Simulation summary

- bare amorphous Al$_{2}$O$_{3}$ surface, reaction Al(HCOO)3* + 3 H* (on O) → Al vacancy holding 3 H + Al(HCOO)3(g) at a top Al atom (originally bonded to 3 O), lateral cell area of 1.11 nm²: HSE06-D3(BJ)//r2SCAN+rVV10 (remark: not checked against measurements; one patch of a glass that a learned potential made) energy change on desorption of the etch product 4.10 eV
- amorphous Ga-Zn oxide (Ga:Zn = 1:2), H atom (neighbours Zn at 1.61 Å (which has 3 O), Zn at 1.68 Å (3 O); nearest O at 2.61 and 2.89 Å) at an O vacancy holding one H (charge 0; as H on metal; the missing O was bonded to 1 Ga and 3 Zn; nearest metals Ga at 2.0 Å, Zn at 2.0 Å, Zn at 2.3 Å, Zn at 2.6 Å and Ga at 3.5 Å): DFT (r2SCAN) (remark: not checked against measurements; a learned potential made the glass; this form is never the stable one in HSE06) A$_{iso}$(¹H) 26.3 MHz, ¹H hyperfine interaction along the principal axis of weakest coupling 20.5 MHz, principal ¹H hyperfine coupling constant of intermediate magnitude 21.4 MHz, ¹H hyperfine coupling tensor principal component (largest in magnitude) 37.0 MHz
- tetragonal CuAl$_{2}$ (space group I4/mcm, no. 140), freestanding 1.84 nm thick membrane with (110) surface orientation, made, 17-atomic-layer slab with two Al-terminated surfaces, each cleaved 1.35 Å above the underlying Al layer: RPBE on rescaled r2SCAN geometries (remark: this method missed its lab check on elements' work functions) work function Φ 4.32 eV
- the reaction Al(acac)(CH3)* → Al(acac)* + CH3* on Al/Sc-terminated Al3Sc(111), acac: acetylacetonate: rev-vdW-DF2 (remark: this method missed its lab check) activation energy from the adsorbed reactant 1.10 eV
- Σ3 (55-1)/(117)[1-10] asymmetric tilt grain boundary in rock-salt HfN: DFT (r2SCAN) (remark: not checked against measurements) grain boundary energy 1.079 J m⁻², areal excess volume 0.66 Å
- low-density non-crystalline InGaZnO$_{4}$ (mass density 5.24 g/cm³), O atom (bonded to 2 In and 2 Zn; 3.58 Å from the defect) at interstitial H (charge +1; as a hydroxyl; nearest metals Ga at 2.5 Å, Zn at 2.5 Å, Zn at 2.9 Å, In at 3.1 Å and In at 3.4 Å): LAK on r2SCAN geometries (remark: such values missed their lab check; a learned potential made the glass) nuclear quadrupole coupling constant C_Q of ¹⁷O 1.76 MHz
- polar orthorhombic (Pca21) ZrO2 with Gd on 6.25% of the cation sites and compensating vacancies on 1.56% of the O sites, (111) film at 0% biaxial strain, one quasi-random Zr30Gd2O63 cell, uniform polarization reversal through the tetragonal structure: r2SCAN+rVV10 mean anion shift relative to the cation sublattice 0.522 Å, anion effective charge Z$_{eff}$ averaged over its displacement -1.99 e
- the aqueous equilibrium [Rh(OH)(H2O)5]²⁺ ⇌ [Rh(OH)2(H2O)4]⁺ + H⁺: r2SCAN-D4/SMD//B3LYP-D4 with 12 explicit outer waters (remark: the same calculation in ωB97M-V/SMD missed its lab check; the method's mean absolute error on like measurements is 2.6 log units) −log K$_{a}$ at 25 °C 2.4
- orthorhombic IrPdB (space group Fdd2, no. 43), r²SCAN geometry, c < a < b setting: PBEsol + Boltzmann transport with a constant mean free path (remark: not checked against measurements) Δρ$_{⊥}$/ρ$_{0}$ (orbital, averaged over three axes, Bλ = 100 T·nm) 1.7 %, Δρ$_{⊥}$/ρ$_{0}$ (orbital, averaged over three axes, Bλ = 1000 T·nm) 49 %, three-axis-averaged longitudinal orbital magnetoresistance at Bλ = 100 T·nm 0.98 %, three-axis-averaged longitudinal orbital magnetoresistance at Bλ = 1000 T·nm 22 %
- Cu adatom on Rh(2 ML)/Cu(111), pseudomorphic: RPBE (remark: not checked against measurements; the adatom is partly embedded, or the surface buckles under it; probably depends on the cell's size; the added element's arrangement is assumed) hopping barrier along the easiest diffusion direction 0.074 eV
- Ge, nearest-neighbor N$_{Ge}$–H$_{i}$ pair, at the measured lattice, charge 0, atom: Ge with 1 N at 2.08 Å and 3 Ge at 2.43 to 2.51 Å, 2.1 Å from the defect: DFT (r2SCAN) ground-state Bader charge of Ge 0.38 e, Ge Bader charge variation ΔQ with respect to the perfect lattice 0.38 e
- the third transition state in the aqueous cleavage of the Ti-N bond of Ti(OOH)(OH)2-NHTi(OH)3 (a cluster model of titanium nitride in peroxide) by H3PO4, 3 further explicit waters, etchant at 1 mol/L, a path on which the metal first binds the new group; at this point: Ti-N breaks: ωB97M-V/SMD//B3LYP-D4 Wiberg bond order between the central Ti and the leaving N 0.07, IAO-derived charge of the titanium center 1.49 e, intrinsic atomic orbital (IAO) charge of the departing nitrogen -0.90 e
- Si, point defect Mn$_{Si}$, charge 0, spin 3/2, about C3v symmetry, nucleus: Si with 4 Si at 2.33 to 2.36 Å, 3.85 Å from the atom with the most spin, mean of 3 alike: PBEsol on HSE06 geometries (remark: may be spin-contaminated) net spin within the atom's Voronoi cell 0.007 electrons
- cubic BAs (space group F-43m), O on As's site, charge -1, 2 unpaired electrons, O relaxed off the site, no free-carrier scattering: PBEsol (partly with r2SCAN force constants) + T-matrix and Boltzmann transport (remark: the same calculation in r2SCAN missed its lab check on dopants that give free carriers; leaves out scattering by the defect's spin or reorientation; from a small supercell, whose images affect the defect strongly) lattice thermal conductivity κ$_{L}$ (300 K, 1e17 defects/cm³) 1220 W/m·K, κ$_{L}$ at 300 K with 1 × 10¹⁸ defects/cm³ 1000 W/m·K, κ$_{L}$ at 300 K with 1 × 10¹⁹ defects/cm³ 409 W/m·K, lattice thermal conductivity κ$_{L}$ (300 K, 1e20 defects/cm³) 112 W/m·K, lattice thermal conductivity at 300 K for a defect concentration of 1 × 10²¹ cm⁻³ 37.3 W/m·K
- (0001)-oriented β-Si$_{3}$N$_{4}$ covered by OH and NH species at respective areal densities of 6.0 and 6.0 per nm², etch step (*N)2(*NH)Si(OH) + HF(g) → (*N)(*NH)SiF(OH) + *NH (HF breaking the Si-N back bond (to *N)), periodic slab with a lateral area of 1.50 nm²: HSE06-D3(BJ)//r2SCAN+rVV10 (remark: one edge is a state of the slab's back; the surface is metastable, as it has a lower form) theoretical E$_{g}$ of the thin slab before reaction, surface states included 5.02 eV, highest occupied orbital energy of the initial slab on the absolute vacuum scale -7.26 eV, E$_{LUMO}$ (slab, before reaction, vs. vacuum) -2.24 eV, theoretical energy gap E$_{g}$ of the thin slab with its surface states after reaction, before product desorption 5.05 eV
- the aqueous cleavage of the Sb-O bond of Sb(OH)2-OSb(OH)2 (a cluster model of the native oxide of a III-V compound of Sb) by HF2⁻, 3 further explicit waters, etchant at 1 mol/L, associative path: ωB97M-V/C-PCM//B3LYP-D4 (remark: this method missed its lab check; no saddle was found, so a constrained structure stands in for it) Gibbs free energy of TS3 (Sb-O bond cleavage) relative to the separated reactants at 25 °C 21.0 kJ/mol
- dissociative attachment process e + RuOI → O⁻ + RuI in the gas phase: PBE0-D3(BJ)//ωB97X-D3(BJ) (remark: not checked against measurements; a ground state's spin is unsure) thermochemical threshold at 0 K 3.28 eV
- O vacancy near the nitrided SiO$_{2}$/4H-SiC interface (polar faces), interface 2: nitrided SiO$_{2}$/4H-SiC(000$\bar{1}$), C face, depth into amorphous SiO$_{2}$: 1.5 Å, site coordination: 2 Si: hybrid DFT (HSE06) (remark: one site in one model) net magnetic moment (spin only) in charge state +2 0.00 Bohr magnetons, minimum Si–Si distance across the vacancy (q = +2) 3.99 Å
- one Ti atom on a perfect, vacancy-free 1T-ZrS$_{2}$ ML sheet (freestanding): HSE06+rVV10 on r2SCAN+rVV10 geometries (remark: not checked against measurements; assumes that the spin changes freely) activation energy for penetration of the sheet from the site where it lands 2.87 eV
- NMe3 adsorbed on amorphous SiO2 with 2.1 OSiMe3 and 2.1 OH per nm², adsorbed without dissociation, 0.69/nm²: r2SCAN+rVV10 (remark: one small patch, and a learned potential made the glass; the surface is metastable, as it has a lower form) adsorbate net charge from Bader analysis 0.01 e, change in vacuum level on adsorption 0.08 eV
- WOI* on W(110): RPBE//rev-vdW-DF2 (remark: the same calculation in rev-vdW-DF2 missed its lab check) ΔE$_{ads}$ (negative for stable adsorption) -5.54 eV, reaction energy to form it from solid tungsten and gaseous HI, H$_{2}$O and H$_{2}$ -2.14 eV
- H-terminated Si$_{0.5}$Ge$_{0.5}$(100)-(2×1) (one H per dimer atom), surface Si atom (bonded to 2 Si and Ge, and to O of the adsorbate; 1.3 Å below the adsorbate-free surface's top heavy atom) beside reacted N2O (split into N2 (with no bond to the surface) and O (on Si)), adsorption density 0.82 nm⁻²: r2SCAN on r2SCAN+rVV10 geometries (remark: one random arrangement of the alloy; other products may be lower) ground-state Bader charge of Si 1.01 e, Bader charge of Si with the core hole (hole charge included) -0.03 e
- reaction Ir(EtCp)(cod)* + H* → Ir(cod)* + EtCpH* on Si-terminated IrSi(011) (axes b < a < c), EtCpH: 1-ethylcyclopentadiene, cod: 1,5-cyclooctadiene: RPBE//rev-vdW-DF2 (remark: the path may rise further; the barrier may be far too high, as the path may not begin at the reactant's lowest pose; only an estimate, as no saddle converged) E$_{act}$ vs. separately adsorbed reactants 1.73 eV
- anatase TiO$_{2}$(001) with 4.7 terminal OH nm⁻², after Cl substitution of 3.1 OH nm⁻², lateral cell area of 1.28 nm²: r2SCAN+rVV10 (remark: from a provisional projection) average Ti-O back-bond ICOHP before surface modification (bonds that stay intact, surface Ti that receives 1 added Cl) -4.64 eV, mean ICOHP per intact Ti–O back bond in the modified surface, surface Ti carrying 1 added Cl -4.75 eV
- hydroxylated m-ZrO$_{2}$($\bar{1}$11) surface (4.5 bridging OH/nm²), reaction [C4H9S]* + HfCl4 → Cl* + [C4H9S]HfCl3 at a full inhibitor layer of butanethiol (bound by BuSH + OH* → C4H9S* + H2O; 3.0 per nm²), less one molecule per cell,, supercell area 1.33 nm², p$_{gas}$ = 10 Pa: transition-state theory on ωB97M-V//r2SCAN+rVV10 (remark: not checked against measurements; from a constrained structure, not a true saddle; the products lie above the transition state; the top may be a constrained point on the way into the layer; with estimated vibrations) log k (base 10, k in s⁻¹) for the surface reaction from the adsorbed state at 250 °C -3.3
- a-InGaO (In:Ga = 3:1), O atom (neighbours Ga at 1.86 Å (which has 5 O), In at 2.07 Å (5 O), In at 2.17 Å (6 O)), pristine, quenched model 4, 1 eV broadening, energies calibrated against the measured ZnO peak: r2SCAN with a full core hole (remark: such values missed their lab check; a learned potential made the glass) O K-edge absorption onset at a cross section of 0.25 Mb 531.65 eV, centroid energy of the O K-edge absorption spectrum between 528 and 548 eV 538.75 eV, O K-edge XAS peak position (1st of 4 peaks) 534.0 eV, position of the 2nd of 4 oxygen K-edge absorption peaks 535.3 eV, O K-edge absorption peak energy (3rd of 4 peaks) 538.2 eV, energy position of peak 4 of 4 in the O K-edge X-ray absorption near-edge structure 541.6 eV
- Ga-doped m-Hf$_{0.5}$Zr$_{0.5}$O$_{2}$ (P21/c), 12.5 cat% Ga, with 3.12% compensating O vacancies, coherent with the (001) plane of the polar phase at -2% biaxial strain, in its own most stable orientation, one SQS supercell (Hf$_{14}$Zr$_{14}$Ga$_{4}$O$_{62}$): r2SCAN+rVV10 crystal density 7.828 g cm⁻³, ω$_{eff}$ of the polar phonons 356 1/cm
- H_i in a-In-Ga-Zn-O (In:Ga:Zn = 1:1:4): HSE06 (relaxed in HSE06) (remark: a learned potential made the glass; not checked against measurements) standard deviation among sites of the lowest single-hop oxygen-to-oxygen proton hopping barrier, charge state +1 0.26 eV
- wurtzite Al$_{0.67}$Sc$_{0.33}$N in which Ti replaces 2.08% of the cations and C replaces 2.08% of the anions, zero external stress, random alloy modelled by one Al$_{31}$Sc$_{16}$TiCN$_{47}$ SQS, no domain walls: DFT (LDA) (remark: not checked against measurements) stress-form piezoelectric constant (e33) 2.98 C m⁻², stress-form piezoelectric constant (e31) -0.83 C m⁻², stress-form piezoelectric constant (e15) -0.24 C m⁻², clamped-film piezoelectric coefficient e$_{31}$,f -3.20 C m⁻²
- atomic N adsorbed on hydroxylated monoclinic HfO2(-111), with 2.3 terminal OH, 2.3 bridging OH and 2.3 H2O per nm², coverage 0.76 per nm², reacted: NOH2 (with H2O from the surface, on Hf): RPBE-D3//r2SCAN+rVV10 (remark: not checked against measurements; other products may be lower) reactive adsorption energy from the gas (negative if exothermic) -2.15 eV
- F atom loss from gaseous SiF$_{2}$(NH$_{2}$) to form SiF(NH$_{2}$): PBE0-D3(BJ)//ωB97X-D3(BJ) (remark: not checked against measurements) bond dissociation energy at 0 K 4.54 eV
- gas-phase dissociative electron attachment e⁻ + MoCp2(OMe) → MoCp(OMe)⁻ + Cp: r2SCAN-D4//ωB97X-D3(BJ) (remark: not checked against measurements) thermochemical threshold at 0 K 2.74 eV